First-principles data

AM05 run on BaSr2ZnF8 (P2/m), neutral F vacancy (4-fold site), 36-atom cell, from the pure elements (remark: doubtful: it includes the strain energy of another functional's geometry) finished: formation energy = 5.8 eV
DFT (LDA) run on ordered Ge₀.₂Si₀.₈ (I-4m2), neutral vacant Si site (site 2 of 5), Si-rich limit, 50-atom supercell (remark: doubtful: it includes the strain energy of another functional's geometry) finished: formation energy = 3.9 eV
SOGGA11 run on Ca₂MnNi₄As₃ (P-4m2), neutral vacant Ni site (site 2 of 3), 30 atoms per supercell, pure elements as reference (remark: not the ground state; doubtful: it includes the strain energy of another functional's geometry) finished: formation energy = 0.8 eV
BEEF-vdW run on Ge2SbS3 (P-1), neutral Sb vacancy, 36-atom cell, from the pure elements (remark: doubtful: it includes the strain energy of another functional's geometry) finished: formation energy = -0.2 eV
DFT-HSE06 run on K₂FeC₄O₄ (Fddd), neutral vacant K site, 44 atoms per supercell, pure elements as reference (remark: doubtful: it includes the strain energy of another functional's geometry) finished: formation energy = 2.8 eV
DFT-r2SCAN run on TaNb₁₄Mo (P4/mmm), neutral vacant Nb site (site 5 of 5), 32 atoms per supercell, pure elements as reference finished: formation energy = 3.0 eV
DFT-r2SCAN run on ZrTa₂C₃ (C2/c), neutral H interstitial defect, 36 atoms per supercell, pure elements as reference finished: formation energy = 1.7 eV
MS2 run on ordered CdS₀.₅Te₀.₅ (P3m1), neutral vacant Te site (site 2 of 3), 36 atoms per supercell, pure elements as reference (remark: doubtful: it includes the strain energy of another functional's geometry) finished: formation energy = 2.2 eV
DFT-r2SCAN run on rock-salt TaC (Fm-3m), neutral O interstitial, 32-atom cell, C-rich (remark: doubtful) finished: formation energy = 2.1 eV
DFT-PBEsol run on CrPt₂Al (P4/mmm), neutral antisite Al on the Cr sublattice, 32 atoms per supercell, pure elements as reference finished: formation energy = -1.8 eV
PET-OMAD-S (machine-learned potential) run on Ba₅Pd₂Bi (Fmmm), neutral antisite Bi on the Pd sublattice, 32 atoms per supercell, pure elements as reference finished: formation energy = -0.9 eV
HSE06+D3(BJ) run on Hf3S2Se2Te2 (C2), neutral S-on-Te antisite, 27-atom cell, from the pure elements (remark: doubtful: it includes the strain energy of another functional's geometry) finished: formation energy = -1.2 eV
optB88-vdW run on V₃Ag₂SbS₆ (P-62m), neutral antisite Sb on the Ag sublattice, 36 atoms per supercell, pure elements as reference (remark: doubtful: it includes the strain energy of another functional's geometry) finished: formation energy = -0.3 eV
DFT-r2SCAN run on MgCu₂O₄ (Imma), neutral antisite Mg on the Cu sublattice (6-fold site), 28 atoms per supercell, pure elements as reference (remark: doubtful) finished: formation energy = -3.5 eV
r2SCAN+D3(BJ) run on TaW₂MoS₈ (P1), neutral vacant S site (site 6 of 8), 24 atoms per supercell, pure elements as reference finished: formation energy = 3.2 eV
DFT (LDA) run on ordered In₀.₅Ga₀.₂₅Al₀.₂₅N (P-42m), neutral antisite Al on the Ga sublattice, 32 atoms per supercell, pure elements as reference (remark: doubtful: it includes the strain energy of another functional's geometry) finished: formation energy = -1.8 eV
SevenNet-l3i5+D3(BJ) (machine-learned potential) run on RbTaSBr₄ (C2), neutral vacant Br site (3-fold site), 28 atoms per supercell, pure elements as reference finished: formation energy = 2.0 eV
PET-MAD-S 1.6 (machine-learned potential) run on Mg3Au12In (P4/mmm), neutral Au interstitial, 32-atom cell, from the pure elements finished: formation energy = 2.2 eV
r2SCAN+D3(BJ) run on Ga8Te4SeS3 (Pm), neutral Ga vacancy (site 7 of 8), 32-atom cell, from the pure elements (remark: doubtful) finished: formation energy = 2.1 eV
DFT (LDA) run on ordered Cs₀.₅Rb₀.₅NaSe (P4mm), neutral antisite Na on the Rb sublattice, 24 atoms per supercell, pure elements as reference (remark: doubtful: it includes the strain energy of another functional's geometry) finished: formation energy = 0.8 eV
vdW-DF-cx run on trigonal potassium hexafluorogermanate, neutral vacant K site, 27 atoms per supercell, pure elements as reference (remark: doubtful: it includes the strain energy of another functional's geometry) finished: formation energy = 7.6 eV
PBEsol+D3 run on Ga5As2Sb3 (Cm), neutral As vacancy (site 2 of 2), 30-atom cell, from the pure elements (remark: doubtful: it includes the strain energy of another functional's geometry) finished: formation energy = 2.9 eV
DFT-r2SCAN run on ordered Hg₀.₇₅Zn₀.₂₅S (P-43m), neutral interstitial Zn, 32 atoms per supercell, pure elements as reference finished: formation energy = 0.8 eV
SG4 run on Mg₃LaRh₈ (Cm), neutral antisite Mg on the Rh sublattice (site 4 of 4), 36 atoms per supercell, pure elements as reference (remark: doubtful: it includes the strain energy of another functional's geometry) finished: formation energy = -0.4 eV